DFT results

## Lu7Te in Cmcm, No. 63, r2SCAN structure, axes a < b < c
r2SCAN + spin-orbit coupling + Boltzmann transport with a constant mean free path results
remark: not checked against measurements; a lower, magnetic state may exist
Δρ⊥/ρ0 (orbital, averaged over three axes, Bλ = 100 T·nm): 3.2 %
Δρ⊥/ρ0 (orbital, averaged over three axes, Bλ = 1000 T·nm): 120 %
orbital contribution to the longitudinal magnetoresistance at Bλ = 100 T nm, averaged over x, y and z: 0.41 %
orbital contribution to the longitudinal magnetoresistance at Bλ = 1000 T nm, averaged over x, y and z: 6.5 %

## Ca3Ag8 in Im-3m, r2SCAN structure
LAK + Boltzmann transport with a constant mean free path results
remark: not checked against measurements
Δρ⊥/ρ0 (orbital, averaged over three axes, Bλ = 100 T·nm): 7.7 %
Δρ⊥/ρ0 (orbital, averaged over three axes, Bλ = 1000 T·nm): 160 %
orbital contribution to the longitudinal magnetoresistance at Bλ = 100 T nm, averaged over x, y and z: 5.0 %
orbital contribution to the longitudinal magnetoresistance at Bλ = 1000 T nm, averaged over x, y and z: 50 %

## LiMgPdSb in F-43m, No. 216, r2SCAN structure
r2SCAN + Boltzmann transport with a constant mean free path results
remark: not checked against measurements; the lattice has imaginary phonons at 295 K in one or more functionals
Δρ⊥/ρ0 (orbital, averaged over three axes, Bλ = 100 T·nm): 3.6 %
Δρ⊥/ρ0 (orbital, averaged over three axes, Bλ = 1000 T·nm): 120 %
orbital contribution to the longitudinal magnetoresistance at Bλ = 100 T nm, averaged over x, y and z: 3.2 %
orbital contribution to the longitudinal magnetoresistance at Bλ = 1000 T nm, averaged over x, y and z: 37 %

## MgCu4In in F-43m, No. 216, r2SCAN structure
PBEsol + Boltzmann transport with a constant mean free path results
remark: not checked against measurements
Δρ⊥/ρ0 (orbital, averaged over three axes, Bλ = 100 T·nm): 1.6 %
Δρ⊥/ρ0 (orbital, averaged over three axes, Bλ = 1000 T·nm): 45 %
orbital contribution to the longitudinal magnetoresistance at Bλ = 100 T nm, averaged over x, y and z: 0.89 %
orbital contribution to the longitudinal magnetoresistance at Bλ = 1000 T nm, averaged over x, y and z: 22 %

## BaPtAs2 in Cmcm, r2SCAN structure, axes c < a < b
r2SCAN + Boltzmann transport with a constant mean free path results
remark: not checked against measurements
Δρ⊥/ρ0 (orbital, averaged over three axes, Bλ = 100 T·nm): 2.4 %
Δρ⊥/ρ0 (orbital, averaged over three axes, Bλ = 1000 T·nm): 61 %
orbital contribution to the longitudinal magnetoresistance at Bλ = 100 T nm, averaged over x, y and z: 1.4 %
orbital contribution to the longitudinal magnetoresistance at Bλ = 1000 T nm, averaged over x, y and z: 26 %

## CaAg in Cmcm, No. 63, r2SCAN structure, axes a < c < b
LAK + Boltzmann transport with a constant mean free path results
remark: not checked against measurements
Δρ⊥/ρ0 (orbital, averaged over three axes, Bλ = 100 T·nm): 1.6 %
Δρ⊥/ρ0 (orbital, averaged over three axes, Bλ = 1000 T·nm): 36 %
orbital contribution to the longitudinal magnetoresistance at Bλ = 100 T nm, averaged over x, y and z: 0.63 %
orbital contribution to the longitudinal magnetoresistance at Bλ = 1000 T nm, averaged over x, y and z: 12 %

## Mg2Cu in Fddd, No. 70, r2SCAN structure, axes a < b < c
HSE06 + Boltzmann transport with a constant mean free path results
remark: not checked against measurements
Δρ⊥/ρ0 (orbital, averaged over three axes, Bλ = 100 T·nm): 4.3 %
Δρ⊥/ρ0 (orbital, averaged over three axes, Bλ = 1000 T·nm): 87 %
orbital contribution to the longitudinal magnetoresistance at Bλ = 100 T nm, averaged over x, y and z: 2.1 %
orbital contribution to the longitudinal magnetoresistance at Bλ = 1000 T nm, averaged over x, y and z: 32 %

## Hf2Ni3Si4 in Cmce, No. 64, r2SCAN structure, axes a < c < b
r2SCAN + Boltzmann transport with a constant mean free path results
remark: not checked against measurements
Δρ⊥/ρ0 (orbital, averaged over three axes, Bλ = 100 T·nm): 1.9 %
Δρ⊥/ρ0 (orbital, averaged over three axes, Bλ = 1000 T·nm): 48 %
orbital contribution to the longitudinal magnetoresistance at Bλ = 100 T nm, averaged over x, y and z: 0.74 %
orbital contribution to the longitudinal magnetoresistance at Bλ = 1000 T nm, averaged over x, y and z: 15 %

## HfIrSn in P-62m, No. 189, r2SCAN structure
r2SCAN + Boltzmann transport with a constant mean free path results
remark: not checked against measurements
Δρ⊥/ρ0 (orbital, averaged over three axes, Bλ = 100 T·nm): 0.84 %
Δρ⊥/ρ0 (orbital, averaged over three axes, Bλ = 1000 T·nm): 38 %
orbital contribution to the longitudinal magnetoresistance at Bλ = 100 T nm, averaged over x, y and z: 0.32 %
orbital contribution to the longitudinal magnetoresistance at Bλ = 1000 T nm, averaged over x, y and z: 8.5 %